[RPBE//rev-vdW-DF2] Al(iPr-amd)(C2H5)2/Ni2Al3(10-11) (Al-terminated), iPr-amd: N,N'-diisopropylacetamidinate (remark: the same calculation in rev-vdW-DF2 missed its lab check; some starts fell apart, so it may be short-lived): surface binding energy of the adsorbate, Eb (negative if bound) = 0.73 eV, formation energy relative to Al(s), CH4(g), NH3(g) and H2(g) = 11.30 eV
[collision theory for hard spheres 5 Å across] the gas-phase ligand exchange Al(CH3)F2 + Al(CH3)3 → Al(CH3)2F + Al(CH3)2F (remark: not checked against measurements; no saddle was found, and the real rate may be far lower; the pair may be trapped as a complex): log10 of an upper limit on the rate constant (cm³ molecule⁻¹ s⁻¹) at 100 °C in the high-pressure limit = -9.4, log10 of an upper limit on the rate constant (cm³ molecule⁻¹ s⁻¹) at 200 °C in the high-pressure limit = -9.4, log10 of an upper limit on the rate constant (cm³ molecule⁻¹ s⁻¹) at 300 °C in the high-pressure limit = -9.4, log10 of an upper limit on the rate constant (cm³ molecule⁻¹ s⁻¹) at 400 °C in the high-pressure limit = -9.3
[ωB97X-D3(BJ)] gas-phase reaction between SnCl2 and SiCl2 yielding the insertion product Sn(SiCl3)Cl: Hirshfeld charge on Sn in the product = 0.38 e, Hirshfeld charge on Si in the product = 0.19 e
[rev-vdW-DF2] Ru(acac)3* → Ru(CH3C(O)CHC(CH2)O)(acac)2* + H* on Ru(10-15) with 8.9 H nm⁻² preadsorbed, 1.69 nm² cell, acac: acetylacetonate (remark: this method missed its lab check on clean surfaces' barriers): activation energy (Ea) relative to the adsorbed reactant state = 0.18 eV, ETS relative to the gas-phase reactant = -3.53 eV, difference in gas-referenced transition-state energy between the covered and clean surfaces (covered − clean) = 1.62 eV
[HSE] rutile magnesium fluoride, Br substitutional on F (BrF): distance between Br and its nearest neighbor F in the +4 charge state = 1.82 angstrom, Δr(Br) from the lattice site, q = +4 = 1.39 angstrom, distance between Br and its nearest neighbor F in the +3 charge state = 1.81 angstrom, Δr(Br) from the lattice site, q = +3 = 2.12 angstrom, distance between Br and its nearest neighbor F in the +2 charge state = 1.87 angstrom, Δr(Br) from the lattice site, q = +2 = 2.11 angstrom
[HSE] zinc-blende InP (F-43m), In on P's site, charge +3, spin 1/2, about Cs symmetry, nucleus: In with 3 P at 2.49 to 2.56 Å and 1 In at 2.87 Å, 2.87 Å from the atom with the most spin, mean of 2 alike (remark: this charge is never the stable one): integrated spin magnetization in the atom's Voronoi volume = 0.145 electrons, local s-channel spin population (PAW-sphere projection) = 0.011 electrons, local p-channel spin population (PAW-sphere projection) = 0.114 electrons, d-orbital spin population in the atom's PAW sphere = 0.016 electrons
[LC-ωPBE-D3(BJ)/SMD//B3LYP-D4 with no outer waters] reaction [Sn(C6H4O2)(OH)2(H2O)2] + C6H6O2 ⇌ [Sn(C6H4O2)2(H2O)2] + 2 H2O in aqueous solution, ligand, in any protonation state: catecholate (remark: not checked against measurements, and ωB97M-V/SMD's mean absolute error on binding constants is 9.3 log units): log_10 K (25 °C) = 2.0
[HSE06 on r²SCAN+rVV10 geometries] polar orthorhombic (Pca21) HfO2 with Mg on 6.25% of the cation sites and compensating vacancies on 3.12% of the O sites, (001) film at -2% biaxial strain, one quasi-random Hf30Mg2O62 cell, uniform polarization reversal through the tetragonal structure (remark: not checked against measurements; the tetragonal structure is distorted): polarisation switching barrier = 42.8 meV per formula unit
[transition-state theory on HSE06-D3(BJ)//r²SCAN+rVV10] fully F-passivated 4H-SiC(0001) surface, with one F bonded to every outermost Si atom, etch step (*C)3SiF + F(g) → (*C)2SiF2 + *C• (F• breaking the Si-C back bond, from the Si side), surface area of 0.98 nm² per cell (remark: this method missed its lab check on barriers; on the hexagonally stacked one of this polytype's two terraces; semilocal DFT tends to lower or remove radicals' barriers): log10 of the rate per empty site in s⁻¹ for gas-phase reactant at 1 Torr crossing the barrier at 25 °C = -9.0, log10 of the rate per empty site in s⁻¹ for gas-phase reactant at 1 Torr crossing the barrier at 250 °C = -3.5, log10 of the rate per empty site in s⁻¹ for gas-phase reactant at 1 Torr crossing the barrier at 600 °C = -0.5
[GGA-PBEsol] Ba/Zr co-doped CaTiO3 perovskite (4 Ba replacing Ca and 4 Zr replacing Ti per 8 f.u.), single quasi-random supercell, zero stress (remark: not checked against measurements; the perovskite cell's tilts and polarity may come from its cation order): ΔEf w.r.t. 0.5 CaTiO3 + 0.5 BaZrO3 (both perovskite) = 241.6 meV per formula unit
[harmonic transition-state theory on rev-vdW-DF2] CH3CH* → CH3C* + H* step on the (101) face of Al/Cu-terminated θ-CuAl2 (remark: this method missed its lab check on barriers): decadic logarithm of the forward rate coefficient in s⁻¹ at 200 °C = 1.6, decadic logarithm of the forward rate coefficient in s⁻¹ at 300 °C = 3.6, decadic logarithm of the forward rate coefficient in s⁻¹ at 400 °C = 5.0, log10 of the site-normalized backward rate constant in s⁻¹ at unit coverages, 300 °C = 6.7
[HISS] a Ga vacancy with added 2 H near the interface of Si3N4 on the polar faces of Al0.25Ga0.75N, 3.2 Å into the Al0.25Ga0.75N from interface 1, the metal face, (0001), of Al0.25Ga0.75N against Si3N4 (remark: one site in one model; the defect moves or rebonds away from this site; not checked against measurements): Eb(2 H), free-atom reference, positive if bound, EF at EV(Al0.25Ga0.75N) = 6.89 eV
[HSE06-D3(BJ)//r²SCAN+rVV10] bare GaP(110), etch step HF(g) → F (on 1 Ga) + H (on 1 P) (HF splitting its H-F bond, starting over Ga and P), 1.25 nm² cell (remark: not checked against measurements): adsorption energy of the unreacted molecule (negative = exothermic) = -0.58 eV, reaction energy referenced to the separated reactants = -0.88 eV, ΔE_rxn for the same dissociation from isolated reactants to the lowest-energy product located (not necessarily the bonding shown in the equation) = -1.12 eV
[r²SCAN+rVV10] pristine Cu(100), band of the antisymmetric C-H stretch of CH3 bonded to Si (6 modes per cell) at the reacting site after the step SiMe3(NMe2) → SiMe3* + NMe2*, in-plane cell area of 1.0 nm² (remark: such values missed their lab check in r2SCAN+rVV10; the product may have lower forms): intensity-weighted centroid of the harmonic frequencies = 3052 1/cm, anharmonic vibrational frequency in the Morse approximation = 2921 1/cm, harmonic frequency with H replaced by D = 2257 1/cm
[r²SCAN] aluminum nitride, N self-interstitial (N_i), μ_tot(q = -2) = 1 μB, μ_tot(q = -3) = 0 μB (remark: one charge is never the lowest (negative U); such energies were too low in their lab check): E_abs for electron photoemission to the conduction band from q = -3 (vertical) = 2.51 eV, vertical photoluminescence energy for hole capture at charge -3 = 2.40 eV
[RPBE//r²SCAN+rVV10] bulk solid ScF3 (Pm-3m), etch reaction ScF3(s) + NH3(g) → ScF2(NH2)(g) + HF(g) (remark: only r2SCAN+rVV10 has a lab check's verdict): ΔE_rxn per atom removed (overall reaction) = 3.74 eV